DFT results

## triclinic Zn₂CaSrAs₃ [No. 2], neutral calcium antisite on the strontium site, 28-atom cell, from the pure elements
DFT (r2SCAN) results
energy of formation: 0.21 eV

## Ga3AlN3P [Pm], neutral Ga vacancy (site 3 of 3), 32-atom cell, from the pure elements
DFT (r2SCAN) results
energy of formation: 1.99 eV

## hexagonal SnAgAu₆ [No. 187], neutral native silver interstitial, 24-atom cell, from the pure elements
TM results
remark: doubtful: it includes the strain energy of another functional's geometry
energy of formation: 2.01 eV

## tetragonal Bi₂InPd₇Te₂ [No. 139], neutral indium antisite on the tellurium site, 24-atom cell, from the pure elements
DFT (r2SCAN) results
energy of formation: -0.08 eV

## orthorhombic Mn₃Cs₂Se₄ [No. 72], neutral selenium vacancy, 36-atom cell, from the pure elements
TM results
remark: not the ground state; doubtful: it includes the strain energy of another functional's geometry
energy of formation: 3.71 eV

## tetragonal Ga₄InPt₃La₂ [No. 115], neutral gallium antisite on the lanthanum site, 30-atom cell, from the pure elements
DFT-PBEsol results
energy of formation: 3.74 eV

## tetragonal ordered Ta₀.₃₇₅Nb₀.₆₂₅ [No. 123], neutral tantalum vacancy (site 2 of 2), 32-atom cell, Nb-rich
r²SCAN+SOC results
remark: doubtful: it includes the strain energy of another functional's geometry
energy of formation: 3.01 eV

## tetragonal InPt₂Sc₂ [No. 127], neutral scandium vacancy, 30-atom cell, from the pure elements
MACE-MPA-0 (machine-learned potential) results
energy of formation: 3.54 eV

## monoclinic InIrO₄ [No. 13], neutral indium vacancy, 24-atom cell, from the pure elements
hybrid DFT (HSE06) results
remark: doubtful: it includes the strain energy of another functional's geometry
energy of formation: 6.10 eV

## tetragonal InZr₃ [No. 139], neutral indium antisite on the zirconium site (site 1 of 2), 36-atom cell, Zr-rich
DFT-PBEsol results
energy of formation: 0.91 eV

## monoclinic AuNaSe₂ [No. 14], neutral helium at an interstitial site, 32-atom cell, from the pure elements
DFT-PBEsol results
energy of formation: 0.73 eV

## trigonal In₃Sr₉O₂ [No. 164], neutral indium vacancy (site 1 of 2), 28-atom cell, from the pure elements
PET-OMat-S (machine-learned potential) results
energy of formation: 1.91 eV

## hexagonal Pd₆TaHf [No. 194], neutral carbon at an interstitial site, 32-atom cell, from the pure elements
DFT (r2SCAN) results
energy of formation: 2.04 eV

## RuIr3 [C2/m], neutral Ru-on-Ir antisite (site 3 of 3), 32-atom cell, Ir-rich
r²SCAN-L results
remark: doubtful: it includes the strain energy of another functional's geometry
energy of formation: 0.03 eV

## trigonal CrMoWC₃ [No. 156], neutral molybdenum vacancy, 24-atom cell, from the pure elements
DFT (r2SCAN) results
energy of formation: 5.76 eV

## tetragonal AlAg₇ [No. 123], neutral aluminum vacancy, 32-atom cell, Ag-rich
DFT-PBEsol results
remark: doubtful
energy of formation: 0.74 eV

## tetragonal ordered CsMg₀.₅Cd₀.₅P [No. 115], neutral phosphorus vacancy, 24-atom cell, from the pure elements
hybrid DFT (HSE06) results
remark: doubtful: it includes the strain energy of another functional's geometry
energy of formation: 2.95 eV

## triclinic ordered Cd₀.₁₂₅Zn₀.₈₇₅Se₀.₁₂₅Te₀.₈₇₅ [No. 1], neutral native selenium interstitial, 32-atom cell, from the pure elements
hybrid DFT (HSE06) results
remark: doubtful: it includes the strain energy of another functional's geometry
energy of formation: 1.79 eV

## trigonal TiNa₂F₆ [No. 162], neutral fluorine vacancy, 27-atom cell, from the pure elements
DFT (LDA) results
remark: doubtful: it includes the strain energy of another functional's geometry
energy of formation: 5.65 eV

## Rh14CuAl [P4/mmm], neutral Rh vacancy (site 1 of 5), 32-atom cell, from the pure elements
N12 results
remark: doubtful: it includes the strain energy of another functional's geometry
energy of formation: 2.08 eV

## yttrium aluminium monoclinic (Al₂Y₄O₉), neutral yttrium vacancy (site 4 of 4), 60-atom cell, from the pure elements
SevenNet-0 (machine-learned potential) results
energy of formation: 12.76 eV

## rhombohedral ordered InAs₀.₃₇₅Sb₀.₆₂₅ [No. 160], neutral indium vacancy (site 6 of 8), 48-atom cell, from the pure elements
r²SCAN+D3(BJ)-ATM results
remark: doubtful: it includes the strain energy of another functional's geometry
energy of formation: 2.75 eV

## monoclinic SnV₃O₈ [No. 3], neutral vanadium vacancy (site 2 of 3), 24-atom cell, from the pure elements
DFT (r2SCAN) results
remark: doubtful
energy of formation: 6.18 eV

## rhombohedral ZnCu₂IrSc₄ [No. 166], neutral scandium vacancy (8-fold site), 32-atom cell, from the pure elements
hybrid DFT (HSE06) results
remark: doubtful: it includes the strain energy of another functional's geometry
energy of formation: 2.81 eV

## monoclinic PdPtTi₂Ge₂ [No. 6], neutral germanium vacancy (site 6 of 8), 48-atom cell, from the pure elements
PET-OMat-S (machine-learned potential) results
energy of formation: 3.46 eV

## CaLaCo4 [F-43m], neutral La vacancy, 24-atom cell, from the pure elements
MACE-MPA-0 (machine-learned potential) results
energy of formation: 1.55 eV

## tetragonal NbTi₄N₄ [No. 87], neutral titanium vacancy, 36-atom cell, from the pure elements
hybrid DFT (HSE06) results
remark: doubtful: it includes the strain energy of another functional's geometry
energy of formation: 3.89 eV

## rhombohedral PdPt₂Si₄ [No. 166], neutral nitrogen at an interstitial site, 28-atom cell, from the pure elements
hybrid DFT (HSE06) results
remark: doubtful: it includes the strain energy of another functional's geometry
energy of formation: 1.09 eV

## trigonal NaGeBiTe₃ [No. 156], neutral native germanium interstitial, 24-atom cell, from the pure elements
DFT (r2SCAN) results
remark: doubtful
energy of formation: 2.83 eV

## triclinic PtMg₁₁Sr [No. 2], neutral platinum antisite on the magnesium site (next to 8 Mg and 2 Pt), 26-atom cell, from the pure elements
hybrid DFT (HSE06) results
remark: doubtful: it includes the strain energy of another functional's geometry
energy of formation: -1.92 eV

## trigonal BiIn₂NiPd [No. 156], neutral indium antisite on the palladium site, 30-atom cell, from the pure elements
SevenNet-0 (machine-learned potential) results
energy of formation: 1.66 eV

## orthorhombic MnCaBaTe₃ [No. 63], neutral manganese antisite on the tellurium site (6-fold site), 36-atom cell, from the pure elements
DFT (r2SCAN) results
remark: not the ground state
energy of formation: 5.74 eV